First-principles data

| formula | space group | system | functional | remark | result |
|---|---|---|---|---|---|
| O vacancy with added N near the Al₂O₃/Al₀.₂₅Ga₀.₇₅N(0001) interface | - | 0.8 Å into the amorphous Al2O3 from interface 1, the Ga face, (0001), of Al0.25Ga0.75N against Al2O3 | HISS | one site in one model; shallow levels aren't counted | thermodynamically stable charge state for E_F at the Al₀.₂₅Ga₀.₇₅N valence band maximum 3 e; stable charge q at the Al₀.₂₅Ga₀.₇₅N conduction-band edge Fermi level position -1 e |
| Rh5 cluster adsorbed on clean RuAl(110) | - | lowest form found, unreacted with the surface | r²SCAN+rVV10 | this method missed its lab check; a larger cell may hold a lower, longer shape; the program warned about an electronic state; the slab's magnetism may be an artefact | energy gain per atom on clustering of isolated adatoms (positive if clustering is favorable) 0.28 eV; ΔE for detaching one adatom to infinite separation on the surface 0.50 eV |
| interfacial diffusion of W at the Mo(110)/TaN(0001) coincidence interface with Ta-terminated WC-type TaN | - | matched at 15:14 surface cells, rotated by 0.4°, TaN strained by 1.4% and -0.7% | DFT-PBEsol | the same calculation in r2SCAN missed its lab check; an idealized interface | activation energy for diffusion along [1̄11] (including any defect formation energy) 4.61 eV; activation energy for diffusion along [11̄2] (including any defect formation energy) 4.29 eV; change in diffusion activation energy from bulk to boundary (direction of lowest activation energy) -0.19 eV; lowest grain-boundary diffusion activation energy relative to bulk, including the segregation energy -0.20 eV |
| a 2-atom In cluster on hydroxylated monoclinic HfO2(-111), with 2.3 terminal OH and 2.3 bridging OH per nm² | - | lowest form found, unreacted with the surface | DFT-PBEsol | the same calculation in r2SCAN+rVV10 missed its lab check | energy gain per atom on clustering of isolated adatoms (positive if clustering is favorable) 0.24 eV; ΔE for detaching one adatom to infinite separation on the surface 0.48 eV; binding energy per atom relative to free atoms (positive = bound) 1.65 eV |
| bare Cu(111) surface | - | one impact of a neutral 50 eV Ar atom, incident along the normal, on a line that passes 0.71 Å from Cu at the top and 1.90 Å from Cu at the top, slab at 0 K | RPBE molecular dynamics | not checked against measurements; one trajectory, not a mean | number of the slab's bonds left broken between the atoms that remain, after relaxing 30; number of bonds formed in the slab between the remaining atoms after relaxation 15 |
| bare Ru(0001) surface | - | band of the rock of CH3 bonded to N (mixed with the antisymmetric N-C stretch of CH3 bonded to N; the 2nd highest in wavenumber of 3 such; 6 modes per cell) at the reacting site after the step Ti(NMe2)4 → Ti(NMe2)3* + NMe2*, 1.0 nm² cell | r²SCAN+rVV10 | such values missed their lab check in r2SCAN+rVV10; the product may have lower forms | intensity-weighted band center in the harmonic approximation 1137 cm^-1; harmonic wavenumber after deuteration (H → D) 952 cm^-1 |
| reaction CH3OH* → CH3* + OH* on Ir(111) precovered with 2.5 Me-amd per nm² | - | 1.61 nm² cell, Me-amd: N,N'-dimethylacetamidinate | harmonic transition-state theory on optB88-vdW//rev-vdW-DF2 | the same calculation in rev-vdW-DF2 missed its lab check on clean surfaces' barriers; a lower path, on which other bonds change too, may exist | 200 °C forward rate constant, log10(k/s⁻¹) -8.9; 300 °C forward rate constant, log10(k/s⁻¹) -5.2; 400 °C forward rate constant, log10(k/s⁻¹) -2.6; lg(k_rev/s⁻¹) at 300 °C, site-normalised, unit coverages -6.0; log10 of the reactive sticking probability at 300 °C, assuming no blocking by the layer -14.0 |
| (CH₃)₃CNH₂ adsorbed on the Mo(110) surface with 2.3 preadsorbed acetylacetonate ligands per nm² | - | 1.75 nm² cell, acac: acetylacetonate | rev-vdW-DF2 | the layer has a lower arrangement that the search missed | minimum adsorbate–surface N–Mo distance 2.31 angstrom; r_max(C–C), adsorbate-internal bonds 1.54 angstrom; C-N bond length of the adsorbed species 1.51 angstrom |
| amorphous Ga₂O₃ | - | O atom (bonded to 3 Ga; 3.89 Å from the defect) at interstitial H (charge -1; as a hydroxyl; nearest metals Ga at 2.3 Å, Ga at 2.3 Å, Ga at 2.4 Å, Ga at 2.5 Å and Ga at 2.9 Å) | LAK on r²SCAN geometries | such values missed their lab check; a learned potential made the glass; metals trap two of the electrons; includes a lasting rearrangement of the glass | oxygen-17 quadrupolar coupling C_Q 5.09 MHz |
| a-SnO₂ | - | reaction Sn-O + HCl → Sn-Cl + H-O of one molecule with one Sn-O bond, at one 1.92 Å bond picked for a low transition state, with the attacked Sn bonded to 6 O, and the leaving O to 2 Sn at an angle of 140° to the bond, in the product | r²SCAN+rVV10 | a learned potential made the glass; other bonds change too; the molecule falls apart with no barrier; the attacked bond doesn't fully break | Sn–O distance for the scissile bond (attacked to departing atom) 2.07 angstrom; Sn···Cl separation of the attacked centre and the guest molecule's Cl 2.45 angstrom; Cl–H distance (Cl from the molecule, H the transferred atom) 3.74 angstrom; O(leaving)–H(transferred) distance 0.98 angstrom |
| Ta(OH)₂F₃···H₂O precursor complex on the gas-phase protolysis pathway to Ta(OH)₃F₂ + HF | - | singlet | ωB97X-D3(BJ) | - | Ta–F separation for the bond that undergoes scission in the reaction 1.91 angstrom; Ta-F Mayer bond order (bond broken by the reaction) 0.96; H–O separation for the bond that undergoes scission in the reaction 0.97 angstrom; H-O Mayer bond order (bond broken by the reaction) 0.96; r_Ta–O (bond formed during the reaction) 2.32 angstrom; bond order (Mayer) of the Ta–O bond formed on going from reactants to products 0.33 |
| (111) surface of β-PbF₂ | - | reaction Pb* + F* + H2(g) → PbH* + HF(g) at a top Pb atom (originally bonded to 7 F), 1.35 nm² cell | rev-vdW-DF2//r²SCAN+rVV10 | not checked against measurements; may include a rearrangement of the surface | energy of reaction for ligand uptake 2.23 eV |
| Ge(100)-(2×1)-H with singly H-terminated dimer atoms | - | reaction Ge-H* + SiH2Cl2 → Ge-SiH2Cl* + HCl (ligand exchange on a hydrogen-ended surface), 1.28 nm² cell | ωB97M-V//r²SCAN+rVV10 with a CCSD(T) cluster correction | not checked against measurements | activation energy with respect to the adsorbed reactant 1.96 eV; energy of the transition state above the separated reactants 1.60 eV; reverse barrier from the adsorbed products 1.39 eV; energetic span δE, max(E_j − E_i) with state j after state i, desorption included 1.96 eV |
| reaction Hf(N(CH3)2)(NH3)(Cp)* → Hf(NH3)(Cp)* + N(CH3)2* on Hf/N-terminated HfN(100) | - | - | optB88-vdW//rev-vdW-DF2 | the same calculation in rev-vdW-DF2 missed its lab check | energy barrier for the surface reaction from the adsorbed initial state 1.04 eV |
| low-cristobalite SiO₂(101) (single-silanol coverage: 4.9 nm⁻²) | - | band of the O-H stretch of hydrogen-bonded OH bonded to Si (the higher in wavenumber of 2 such; one mode per cell) at the reacting site after the step Al-O-H* + Hf(NMe2)4 → Al-O-Hf(NMe2)3* + HNMe2 (earlier: AlMe3 monomer binds at O-H and loses Me as CH4, then H2O replaces the grafted group's Me with OH, releasing CH4 (twice)), 1.6 nm² cell | r²SCAN+rVV10 | such values missed their lab check in r2SCAN+rVV10; the product may have lower forms; rough for a hydrogen-bonded group | anharmonic frequency (Morse estimate) 2866 cm^-1 |
| SiH₃Cl* → SiH₃* + Cl* on I-precovered, Si-terminated NbSi₂(101̄2) (5.2 I/nm²) | - | 1.53 nm² cell | harmonic transition-state theory on r²SCAN+rVV10//rev-vdW-DF2 | the same calculation in rev-vdW-DF2 missed its lab check on clean surfaces' barriers; the saddle has no imaginary mode on a rigid slab; the surface itself rearranges; the layer rearranges into a higher form than its reference, and a lower one may exist | 200 °C forward rate constant, log10(k/s⁻¹) 8.2; 300 °C forward rate constant, log10(k/s⁻¹) 8.6; 400 °C forward rate constant, log10(k/s⁻¹) 9.0; log10 of the reactive sticking probability at 300 °C, assuming no blocking by the layer -2.9 |
| amorphous In-Ga oxide (In:Ga = 1:2) | - | O atom (bonded to 1 In and 2 Ga; 3.13 Å from the defect) at interstitial H (charge -1; as a hydroxyl; nearest metals Ga at 2.4 Å, In at 2.7 Å, Ga at 2.8 Å, Ga at 3.1 Å and Ga at 3.2 Å) | DFT-r2SCAN | such values missed their lab check; a learned potential made the glass; metals trap two of the electrons, and in HSE06 such forms are almost never as stable as charge +1; includes a lasting rearrangement of the glass | oxygen-17 quadrupolar coupling C_Q 5.25 MHz; asymmetry η_Q of the quadrupole coupling tensor 0.28 |
| amorphous In-Ga-Zn-O (In:Ga:Zn = 2:1:3) | - | In atom (bonded to 6 O; 3.77 Å from the defect) at an O vacancy (charge 0; the missing O was bonded to 3 In and 1 Zn; nearest metals In at 1.9 Å, Zn at 2.3 Å, In at 2.4 Å, In at 2.5 Å and Zn at 2.8 Å) | DFT-r2SCAN | not checked against measurements; a learned potential made the glass; it may ionize in a larger cell; with the core hole its sign may differ | In 1s BE shift (initial state only) vs. mean In BE of the defect-free film 0.02 eV; ΔE_B(In 1s, initial state) with respect to the same site in the defect-free cell -0.09 eV |
| Mn occupying Mo sites at the (211) twin boundary of C11b MoSi₂ | - | substituting for Mo 1.6 Å from the boundary plane, one solute atom per 0.85 nm² | DFT-r2SCAN | not checked against measurements | solute segregation energy, referenced to a substitutional site in bulk MoSi₂ (negative values favour segregation) -0.51 eV |
| fluorinated bixbyite Y2O3(111), with 9.3 F per nm² | - | recoil ejection of O from the surface, kick along the outward normal to the O atom, which has 3 O-Y bonds to the surface and lies 0.35 Å below the highest atom, 1.94 nm² cell at 0 K | PBEsol on r²SCAN geometries | not checked against measurements | frozen-geometry removal energy E_rem of neutral O 10.24 eV |
| SiH₂I₂ on Ni-terminated δ-Ni₂Si(100) (b < a < c setting) with 5.7 CO nm⁻² preadsorbed | - | 1.05 nm² cell | rev-vdW-DF2 | the layer rearranges into a higher form than its reference, and a lower one may exist; it may split as it lands | sum of net atomic Bader charges over the adsorbate -0.01 e; Δφ on adsorption -0.13 eV; highest harmonic vibrational frequency of the adsorbate 2181 cm^-1 |
| zircon-type ZrSiO₄ | - | point defect Pd_Zr | r²SCAN with HSE06 band edges | a further charge may be stable | maximum stable charge state, q_max 0.00 e; lowest thermodynamically stable charge state -3 e |
| amorphous SiBCN with 8 at.% H (Si₂₈B₂₄N₅₄C₈H₁₀ model) | - | reaction B-N + CH3OH → B-OCH3 + H-N of one molecule with one B-N bond, at one 1.44 Å bond picked as typical, with the attacked B bonded to 2 N and 1 C, and the leaving N to 2 B and 1 Si at angles of 117° and 121° to the bond, at the transition state | r²SCAN+rVV10 | the glass is a bond-switching model; the attacked bond doesn't fully break | Bader charge on B at the site of attack 2.22 e; atoms-in-molecules (AIM) net charge of the leaving nitrogen -2.15 e; net atomic charge of the molecule's O from Bader analysis -1.30 e; partial charge (Bader) on the transferred H 0.54 e |
| bare AlN(10-10) | - | ordered monolayer of the thiol C11H24OS (R-SH → RS* + H*, R = 11-hydroxyundecyl, H* on a surface anion), 2.59 molecules per nm², 2 per cell | r²SCAN+rVV10 on rev-vdW-DF2 geometries | this kind of calculation missed its lab check; such changes were mostly too negative | WF shift vs. uncoated substrate (flat-band vacuum-level step) -0.95 eV |
| Al₃Ni₂ | P3̄m1 | vacancy-assisted beryllium migration, on Ni's site, paired with a vacancy of Ni, rich limits set by the pure elements or spontaneous vacancies, ignoring other compounds | RPBE on r²SCAN geometries | the same calculation in r2SCAN missed its lab check; the whole cell distorts, so it may depend on the cell's size; an upper bound; diffusion in real samples may be far faster | diffusion activation energy at the equilibrium vacancy concentration under Ni-rich conditions 4.22 eV; diffusion activation energy at the equilibrium vacancy concentration under Al-rich conditions 2.73 eV |
| a single Hf adatom on monolayer MoTe2 | - | - | HSE06+D3(BJ)//r²SCAN+rVV10 | the same calculation in r2SCAN+rVV10 missed its lab check on metal adatoms; the adatom is metastable, as it's lower once it enters or rearranges the surface | E_ad, free-atom reference (negative for exothermic adsorption) -2.219 eV |
| splitting of the silicon model compound SiH₂(SiH₃)-SiH₃ at the Si-Si bond by HF in water | - | 1 further explicit water, etchant at 1 mol/L, associative path | ωB97M-V/SMD//B3LYP-D4 | this method missed its lab check | gas-phase ΔE_el part of the activation Gibbs energy at 25 °C 189.1 kJ mol⁻¹; ΔΔG‡_solv (continuum model, 25 °C) -86.1 kJ mol⁻¹; ΔZPE‡ at 25 °C 7.8 kJ mol⁻¹; thermal enthalpy correction to ΔG‡ (excluding ZPE) at 25 °C 1.2 kJ mol⁻¹; entropic component of the activation free energy (−TΔS, 25 °C) 37.2 kJ mol⁻¹ |
| Si on Hf's site near the interface of amorphous HfO2 on amorphous SiO2 | - | 0.3 Å into the amorphous HfO2 from interface 2, at a site bonded to 7 O, Fermi level at the VBM of amorphous HfO2, against Si and hcp Hf | DFT-HSE06 | one site in one model; a hybrid's energy for a metal is a doubtful reference; not checked against measurements | E_form(q = -2) 12.89 eV |
| Al-doped tetragonal (P42/nmc) HfO₂ with Al on 12.5% of cation sites and compensating vacancies on 3.12% of O sites | - | clamped to the polar phase's (111) plane at +2% biaxial strain, in its own lowest orientation, one quasi-random Hf28Al4O62 cell | DFT-r2SCAN | the same calculation in r2SCAN+rVV10 missed its lab check; the monoclinic phase is strongly distorted; the tetragonal cell is distorted, and is tetragonal only on average | energy with respect to the monoclinic-phase film -40.8 meV per formula unit |
| HfZrO4 | Pc | N on O's site next to Y on Zr's site, an ordered alloy, in its lowest form at each charge | DFT-HSE06 | not checked against measurements | relaxation volume ΔV_rel of the 0 charge state 10.0 Å3; slope of the defect formation energy versus biaxial strain in the (001) plane (tensile positive) for charge state 0 -142 meV/%; formation energy change per unit tensile strain under [100] uniaxial stress, defect charge 0 36 meV/% |
| amorphous In-Ga-Zn oxide (In:Ga:Zn = 2:3:1) | - | O atom (bonded to 2 In and 2 Ga at 1.87 to 2.59 Å), defect-free, quenched sample 3 | LAK on r²SCAN geometries | such values missed their lab check; a learned potential made the glass | oxygen-17 quadrupolar coupling C_Q 3.64 MHz |
| Si3N4 | - | recoiling N atom, β-Si3N4 structure, on a threefold axis, bonded to 3 Si, 182-atom cell at 0 K, kicked about 3° off the line of one of its bonds, towards that neighbour, 3° from pointing at a bonded neighbour, 87° from the c axis, on a line that passes 0.1 Å from the Si atom 1.7 Å ahead, one trajectory after a recoil of 51.4 eV | RPBE on r²SCAN geometries | not checked against measurements | stored energy of the relaxed damage 5.83 eV |